Relaxed structures from a DFT study of these cases:
- an O vacancy with added H near the interface of amorphous HfO2 on monolayer MoS2
- an O vacancy near the interface of amorphous HfO2 on monolayer MoS2

They can include metastable forms and reference structures, such as a clean host or a free molecule. Learned potentials proposed many of the starting structures, and made any amorphous part.

A periodic cell (H9Hf46Mo16O95S32, charge -2, net moment 1 μB), relaxed in HSE06+D3(BJ):
198
Lattice="12.6898 0 0 0 10.9897 0 0 0 19.6023" pbc="T T T"
S 1.721 1.731 1.423
S 0.165 9.983 1.434
S 8.027 1.739 1.514
S 4.91 1.762 1.499
S 11.186 1.752 1.468
S 0.11 4.442 1.479
S 3.319 4.48 1.522
S 6.462 4.481 1.546
S 9.627 4.455 1.518
S 1.716 7.201 1.493
S 8.019 7.218 1.518
S 11.227 7.184 1.462
S 3.313 9.959 1.477
S 6.454 10.001 1.534
S 9.64 9.991 1.464
S 4.873 7.248 1.564
Mo 0.094 0.874 2.943
Mo 3.313 0.834 2.962
Mo 9.636 0.824 3.016
Mo 1.706 3.522 2.996
Mo 11.202 3.54 3.048
Mo 0.129 6.276 3.011
Mo 9.622 6.304 3.021
Mo 1.727 9.054 3.002
Mo 8.055 9.062 3.024
Mo 11.255 9.057 2.951
Mo 6.459 0.833 3.065
Mo 4.89 3.554 3.074
Mo 8.047 3.568 3.061
Mo 3.288 6.303 3.058
Mo 6.458 6.315 3.081
Mo 4.873 9.077 3.066
H 1.855 1.575 3.891
S 11.225 7.232 4.487
S 9.69 9.948 4.493
S 0.151 10.028 4.476
S 4.822 1.721 4.59
S 8.064 1.732 4.592
S 11.248 1.708 4.592
S 0.141 4.419 4.566
S 3.259 4.445 4.583
S 6.466 4.478 4.611
S 9.639 4.488 4.585
S 1.688 7.226 4.56
S 4.858 7.237 4.61
S 8.064 7.243 4.582
S 3.253 10.037 4.554
S 6.476 9.98 4.593
H 11.482 7.751 6.498
H 8.869 9.965 6.663
S 2.361 2.25 6.774
H 8.746 3.333 7.135
O 12.08 7.698 7.258
O 11.76 10.639 7.251
Hf 10.518 1.098 7.437
H 6.145 5.353 7.378
O 8.968 10.618 7.358
O 6.607 6.191 7.526
O 11.775 2.527 7.631
O 3.408 6.428 7.634
O 5.217 3.795 7.827
O 8.704 2.752 7.907
O 4.18 9.674 7.904
O 1.219 4.745 7.999
O 1.824 9.709 7.965
Hf 3.39 4.49 8.183
O 5.044 0.982 8.274
Hf 2.997 0.415 8.353
O 10.866 4.921 8.377
Hf 12.464 6.014 8.379
O 7.411 8.846 8.542
Hf 12.603 9.378 8.473
Hf 0.727 2.806 8.617
Hf 3.125 8.054 8.641
Hf 6.461 2.508 8.67
Hf 5.866 10.121 8.858
O 1.104 7.515 9.053
O 7.365 0.57 9.256
O 0.947 0.92 9.28
Hf 7.023 6.898 9.259
O 10.288 0.634 9.376
O 8.958 6.328 9.44
O 10.598 8.748 9.442
Hf 8.981 9.941 9.404
O 2.869 2.959 9.557
O 7.324 4.317 9.597
Hf 9.441 4.304 9.641
O 5.111 7.851 9.578
O 3.486 5.349 10.127
O 3.068 0.012 10.328
O 12.064 6.351 10.356
O 5.829 2.428 10.544
O 0.665 3.714 10.478
O 0.344 9.577 10.461
O 10.962 3.135 10.572
O 2.911 8.086 10.781
O 5.703 10.419 10.793
Hf 10.062 7.252 10.937
O 8.34 8.442 10.883
O 8.433 2.541 10.996
O 6.363 6.112 11.112
Hf 1.091 0.375 11.238
Hf 0.764 7.723 11.194
Hf 10.193 1.468 11.276
Hf 4.437 6.7 11.326
O 8.764 10.834 11.307
Hf 6.985 0.959 11.434
Hf 2.571 3.856 11.366
O 10.096 5.252 11.408
Hf 6.676 4.059 11.587
Hf 12.033 4.603 11.743
Hf 3.942 10.014 11.859
O 1.327 5.528 11.961
O 11.533 8.051 12.116
O 11.933 0.679 12.164
O 1.808 2.04 12.236
O 4.745 4.274 12.273
O 5.1 8.421 12.457
O 2.016 10.145 12.54
Hf 8.156 9.207 12.779
O 4.494 0.448 13.032
O 6.739 2.34 13.041
O 9.16 7.307 13.017
O 8.052 4.587 13.05
O 1.366 7.823 13.075
O 3.623 6.459 13.231
O 7.061 10.801 13.207
O 9.706 1.62 13.268
O 12.233 3.473 13.39
O 9.873 9.731 13.491
O 2.588 3.993 13.617
O 12.06 6.036 13.699
Hf 1.641 6.002 14.023
Hf 11.072 0.285 14.126
Hf 10.938 7.862 14.065
Hf 1.238 2.48 14.182
O 5.901 5.876 14.238
Hf 8.43 2.933 14.283
Hf 4.933 7.682 14.341
Hf 4.469 4.421 14.402
Hf 7.942 6.197 14.416
O 7.08 8.232 14.397
Hf 1.496 9.36 14.423
Hf 5.788 0.801 14.459
O 12.144 9.515 14.511
O 1.609 0.427 14.719
O 3.446 8.993 14.875
O 4.64 2.428 15.073
Hf 11.454 4.695 15.243
O 9.896 6.103 15.159
O 12.337 1.65 15.34
O 10.088 3.178 15.447
O 0.814 4.471 15.368
O 1.192 7.449 15.418
O 7.422 1.707 15.53
O 7.728 4.448 15.523
O 3.267 5.691 15.518
O 5.599 10.21 15.68
O 10.086 0.432 15.797
O 9.849 8.622 15.876
O 2.148 2.502 16.118
O 5.139 7.724 16.367
O 11.869 6.407 16.517
O 7.736 6.849 16.483
O 5.168 4.4 16.581
Hf 6.96 8.806 16.623
Hf 1.186 0.613 16.749
O 1.536 9.572 16.686
Hf 3.795 9.41 16.883
Hf 11.127 1.973 17.043
Hf 4.127 2.39 17.065
Hf 10.056 7.042 17.133
O 7.972 10.441 17.138
O 11.714 3.958 17.191
O 3.243 0.438 17.288
Hf 1.105 3.886 17.331
Hf 7.084 4.976 17.339
Hf 0.713 7.628 17.302
O 11.964 0.027 17.405
Hf 10.151 10.101 17.373
Hf 7.639 1.462 17.503
Hf 3.674 5.868 17.473
O 2.95 7.801 17.798
O 5.694 1.504 17.852
O 1.513 5.82 17.89
O 11.496 8.394 17.926
O 0.435 2.101 18.006
O 3.125 3.887 18.045
O 7.735 3.344 18.112
O 9.641 1.162 18.17
O 9.028 5.599 18.233
O 5.552 9.296 18.173
O 8.848 8.453 18.262
O 5.535 5.953 18.509
H 5.756 10.048 18.736
H 9.394 4.894 18.776
H 5.631 6.599 19.219
H 8.694 8.242 19.189

A periodic cell (H9Hf46Mo16O95S32, charge -3), relaxed in HSE06+D3(BJ):
198
Lattice="12.6898 0 0 0 10.9897 0 0 0 19.6023" pbc="T T T"
S 1.715 1.718 1.433
S 0.167 9.963 1.414
S 8.014 1.746 1.507
S 4.883 1.778 1.519
S 11.172 1.758 1.459
S 0.124 4.428 1.478
S 3.356 4.504 1.507
S 6.476 4.492 1.542
S 9.641 4.456 1.516
S 1.722 7.194 1.479
S 8.028 7.226 1.511
S 11.233 7.176 1.451
S 3.317 9.95 1.469
S 6.449 10.013 1.532
S 9.642 9.996 1.456
S 4.882 7.252 1.565
Mo 0.067 0.838 2.915
Mo 11.261 9.051 2.936
Mo 3.28 0.793 2.971
Mo 9.625 0.832 3.008
Mo 1.782 3.547 2.968
Mo 11.213 3.533 3.043
Mo 0.135 6.267 2.996
Mo 9.629 6.308 3.015
Mo 1.734 9.038 2.991
Mo 8.057 9.069 3.016
Mo 6.452 0.844 3.061
Mo 4.892 3.597 3.071
Mo 8.054 3.577 3.057
Mo 3.295 6.306 3.057
Mo 6.474 6.322 3.077
Mo 4.871 9.08 3.066
H 2.06 1.934 3.914
S 0.181 4.404 4.538
S 1.684 7.218 4.548
S 11.237 7.231 4.477
S 0.165 10.023 4.463
S 9.696 9.953 4.479
S 4.813 1.722 4.572
S 8.061 1.743 4.591
S 11.253 1.694 4.588
S 3.274 4.465 4.599
S 6.479 4.489 4.608
S 9.654 4.488 4.578
S 4.869 7.241 4.607
S 8.076 7.254 4.577
S 3.236 10.021 4.568
S 6.476 9.99 4.585
H 11.537 7.753 6.445
H 8.864 9.976 6.641
S 2.352 2.257 6.791
H 8.721 3.33 7.121
O 12.078 7.709 7.253
O 11.772 10.648 7.254
Hf 10.52 1.095 7.384
H 6.141 5.366 7.355
O 8.971 10.607 7.356
O 6.601 6.197 7.536
O 11.757 2.526 7.661
O 3.403 6.423 7.65
O 5.213 3.795 7.838
O 8.686 2.768 7.907
O 4.177 9.676 7.913
O 1.208 4.745 8.023
O 1.822 9.711 7.976
Hf 3.382 4.481 8.178
O 5.041 0.985 8.281
Hf 2.995 0.42 8.355
O 10.859 4.927 8.374
Hf 12.455 6.022 8.366
O 7.407 8.844 8.548
Hf 12.602 9.379 8.471
Hf 0.718 2.804 8.626
Hf 3.12 8.055 8.641
Hf 6.461 2.511 8.669
Hf 5.866 10.124 8.856
O 1.099 7.515 9.055
O 7.362 0.569 9.255
O 0.946 0.919 9.289
Hf 7.019 6.897 9.265
O 10.273 0.641 9.354
O 8.954 6.327 9.44
O 10.599 8.747 9.445
Hf 8.983 9.945 9.393
O 2.872 2.958 9.569
O 7.318 4.323 9.606
Hf 9.437 4.301 9.632
O 5.107 7.848 9.583
O 3.483 5.345 10.137
O 3.068 0.015 10.334
O 12.062 6.346 10.35
O 5.831 2.425 10.547
O 0.665 3.694 10.499
O 0.344 9.575 10.466
O 10.958 3.138 10.568
O 2.906 8.088 10.78
O 5.704 10.418 10.794
Hf 10.06 7.249 10.936
O 8.339 8.438 10.884
O 8.432 2.537 10.989
O 6.358 6.112 11.122
Hf 1.093 0.374 11.242
Hf 0.761 7.718 11.193
Hf 10.191 1.463 11.256
Hf 4.431 6.703 11.324
O 8.763 10.831 11.302
Hf 6.986 0.957 11.433
Hf 2.572 3.854 11.372
O 10.093 5.251 11.406
Hf 6.674 4.055 11.591
Hf 12.03 4.601 11.743
Hf 3.942 10.017 11.862
O 1.32 5.529 11.963
O 11.532 8.043 12.116
O 11.93 0.679 12.155
O 1.814 2.033 12.249
O 4.745 4.257 12.283
O 5.094 8.422 12.462
O 2.017 10.144 12.546
Hf 8.153 9.201 12.778
O 4.497 0.446 13.037
O 6.743 2.334 13.043
O 9.16 7.303 13.02
O 8.053 4.582 13.052
O 1.365 7.823 13.076
O 3.619 6.455 13.226
O 7.061 10.797 13.21
O 9.703 1.619 13.257
O 12.234 3.476 13.392
O 9.87 9.728 13.487
O 2.583 3.995 13.624
O 12.059 6.037 13.706
Hf 1.638 6.002 14.027
Hf 11.066 0.288 14.12
Hf 10.934 7.861 14.069
Hf 1.235 2.478 14.188
O 5.899 5.871 14.236
Hf 8.428 2.927 14.287
Hf 4.928 7.675 14.344
Hf 4.466 4.418 14.408
Hf 7.939 6.192 14.418
O 7.077 8.225 14.395
Hf 1.494 9.357 14.428
Hf 5.791 0.797 14.468
O 12.142 9.516 14.502
O 1.607 0.424 14.724
O 3.443 8.989 14.882
O 4.636 2.422 15.074
Hf 11.453 4.694 15.248
O 9.895 6.098 15.161
O 12.332 1.648 15.335
O 10.088 3.175 15.443
O 0.813 4.472 15.376
O 1.181 7.449 15.422
O 7.422 1.703 15.538
O 7.723 4.445 15.524
O 3.269 5.702 15.517
O 5.597 10.209 15.689
O 10.085 0.426 15.791
O 9.847 8.615 15.871
O 2.139 2.5 16.122
O 5.14 7.722 16.363
O 11.865 6.401 16.528
O 7.735 6.842 16.479
O 5.163 4.399 16.575
Hf 6.961 8.796 16.636
O 1.532 9.569 16.69
Hf 1.182 0.609 16.752
Hf 3.799 9.409 16.892
Hf 11.123 1.967 17.044
Hf 4.12 2.387 17.068
Hf 10.052 7.038 17.138
O 7.974 10.438 17.12
O 11.708 3.953 17.19
O 3.239 0.435 17.284
Hf 1.098 3.884 17.343
Hf 7.083 4.971 17.346
Hf 0.709 7.628 17.311
O 11.96 0.021 17.396
Hf 10.146 10.099 17.375
Hf 7.63 1.451 17.518
Hf 3.671 5.865 17.479
O 5.685 1.508 17.845
O 2.947 7.798 17.791
O 1.51 5.82 17.885
O 11.486 8.396 17.919
O 0.424 2.094 18.001
O 3.119 3.887 18.04
O 7.739 3.336 18.098
O 9.637 1.151 18.162
O 9.02 5.599 18.235
O 5.556 9.267 18.178
O 8.831 8.451 18.254
O 5.531 5.948 18.503
H 9.377 4.935 18.836
H 5.762 9.929 18.846
H 8.677 8.243 19.183
H 5.609 6.54 19.265

A periodic cell (H8Hf46Mo16O96S32), relaxed in r2SCAN+rVV10:
198
Lattice="12.6898 0 0 0 10.9897 0 0 0 19.6023" pbc="T T T"
S 1.877 1.673 1.285
S 11.364 1.658 1.418
S 0.283 4.404 1.422
S 11.361 7.134 1.428
S 0.281 9.919 1.388
S 9.764 9.915 1.437
S 5.018 1.681 1.498
S 8.154 1.674 1.487
S 3.446 4.442 1.497
S 6.59 4.432 1.529
S 9.765 4.394 1.477
S 8.148 7.149 1.52
S 1.863 7.162 1.459
S 3.469 9.933 1.467
S 6.592 9.927 1.527
S 5.011 7.208 1.574
Mo 0.328 0.783 2.917
Mo 3.365 0.8 2.978
Mo 9.787 0.751 2.992
Mo 1.847 3.429 2.954
Mo 11.383 3.484 2.995
Mo 0.273 6.232 2.993
Mo 9.779 6.239 3.016
Mo 1.849 9.015 2.989
Mo 8.193 8.997 3.044
Mo 11.389 8.998 2.953
Mo 6.59 0.762 3.073
Mo 5.002 3.503 3.072
Mo 8.188 3.499 3.052
Mo 3.414 6.261 3.067
Mo 6.588 6.254 3.104
Mo 5.007 9.031 3.093
O 1.821 1.664 3.994
S 11.423 1.642 4.529
S 0.295 4.361 4.543
S 11.378 7.17 4.515
S 9.835 9.898 4.524
S 0.286 9.963 4.508
S 4.94 1.663 4.607
S 8.219 1.664 4.601
S 3.368 4.386 4.592
S 6.6 4.402 4.637
S 9.813 4.406 4.581
S 1.811 7.19 4.583
S 8.217 7.167 4.617
S 6.615 9.923 4.64
S 3.364 9.99 4.586
S 4.985 7.181 4.657
S 2.459 2.175 6.727
H 8.718 9.973 6.72
H 11.053 7.406 7.044
H 8.788 3.326 7.185
O 11.709 10.59 7.242
H 6.148 5.346 7.397
O 11.942 7.466 7.414
O 8.936 10.656 7.36
Hf 10.492 1.088 7.544
O 11.773 2.527 7.496
O 6.593 6.204 7.516
O 3.465 6.482 7.598
O 1.329 4.739 7.681
O 5.198 3.788 7.797
O 8.717 2.713 7.936
O 4.136 9.672 7.871
O 1.747 9.668 7.961
Hf 3.392 4.56 8.191
Hf 2.946 0.37 8.344
O 5.007 0.967 8.292
Hf 0.757 2.834 8.448
O 10.824 4.928 8.392
Hf 12.49 9.246 8.409
O 7.394 8.854 8.514
Hf 12.581 5.795 8.615
Hf 3.089 8.065 8.641
Hf 6.423 2.492 8.667
Hf 5.815 10.091 8.886
O 1.113 7.453 9.093
O 0.935 1.018 9.242
O 7.33 0.56 9.278
Hf 7.02 6.901 9.264
O 10.285 0.628 9.434
O 10.539 8.767 9.439
Hf 8.919 9.951 9.437
O 8.942 6.357 9.467
O 2.769 3.093 9.579
O 7.299 4.342 9.58
O 5.118 7.945 9.58
Hf 9.43 4.319 9.655
O 0.4 4.196 9.969
O 3.506 5.455 10.115
O 3.009 0.082 10.34
O 0.259 9.657 10.359
O 5.778 2.448 10.533
O 12.018 6.486 10.507
O 10.952 3.112 10.62
O 2.888 8.192 10.784
O 5.618 10.467 10.813
O 8.274 8.463 10.89
O 8.387 2.566 11.015
Hf 10.04 7.28 10.98
O 6.327 6.131 11.122
Hf 1.01 0.448 11.186
Hf 0.701 7.894 11.202
Hf 10.145 1.477 11.335
Hf 4.431 6.83 11.311
O 8.715 10.85 11.34
Hf 6.935 0.976 11.44
Hf 2.744 3.927 11.427
O 10.076 5.262 11.418
Hf 6.664 4.076 11.57
Hf 12.015 4.614 11.699
Hf 3.864 10.067 11.88
O 1.337 5.36 11.991
O 1.609 2.224 12.091
O 11.887 0.677 12.205
O 11.47 8.216 12.164
O 4.692 4.204 12.262
O 5.067 8.488 12.491
O 1.878 10.156 12.486
Hf 8.097 9.222 12.796
O 6.68 2.358 13.048
O 8.026 4.6 13.044
O 9.122 7.319 13.021
O 4.355 0.503 13.082
O 1.34 7.807 13.058
O 3.583 6.464 13.17
O 6.967 10.805 13.201
O 9.65 1.621 13.312
O 12.138 3.493 13.402
O 9.791 9.762 13.557
O 2.614 3.94 13.685
O 12.016 6.066 13.655
Hf 1.626 5.994 14.009
Hf 10.901 7.873 14.094
Hf 11.023 0.286 14.162
Hf 1.164 2.515 14.154
O 5.859 5.873 14.204
Hf 8.375 2.943 14.291
Hf 4.868 7.669 14.348
Hf 4.47 4.392 14.446
Hf 7.894 6.209 14.409
O 7.024 8.241 14.415
Hf 1.444 9.378 14.402
Hf 5.726 0.804 14.466
O 12.096 9.519 14.586
O 1.553 0.464 14.676
O 3.401 9.027 14.846
O 4.619 2.427 15.13
Hf 11.402 4.705 15.197
O 9.831 6.091 15.159
O 0.774 4.492 15.342
O 12.29 1.682 15.37
O 1.209 7.46 15.397
O 7.366 1.71 15.536
O 10.024 3.193 15.481
O 7.651 4.452 15.523
O 3.27 5.74 15.491
O 5.55 10.226 15.697
O 10.029 0.464 15.836
O 9.757 8.642 15.899
O 2.101 2.522 16.119
O 11.826 6.495 16.411
O 5.086 7.723 16.379
O 7.686 6.854 16.494
O 5.124 4.419 16.602
Hf 6.927 8.817 16.616
Hf 1.124 0.646 16.73
O 1.491 9.603 16.658
Hf 3.747 9.441 16.864
Hf 11.069 2.016 17.061
Hf 4.074 2.393 17.098
Hf 10.007 7.047 17.122
O 11.669 4.022 17.184
O 7.922 10.457 17.178
O 3.189 0.459 17.307
Hf 1.063 3.915 17.312
Hf 7.039 4.989 17.34
Hf 0.665 7.666 17.261
O 11.922 0.049 17.43
Hf 10.105 10.116 17.393
Hf 7.6 1.479 17.5
Hf 3.638 5.915 17.456
O 2.912 7.843 17.816
O 5.654 1.507 17.902
O 1.46 5.86 17.864
O 11.45 8.402 17.945
O 0.386 2.141 18.027
O 7.696 3.362 18.143
O 3.08 3.922 18.061
O 9.599 1.194 18.216
O 8.999 5.603 18.245
O 5.5 9.344 18.177
O 8.795 8.451 18.276
O 5.494 5.987 18.524
H 5.704 10.199 18.584
H 9.386 4.82 18.655
H 5.636 6.768 19.078
H 8.645 8.203 19.197
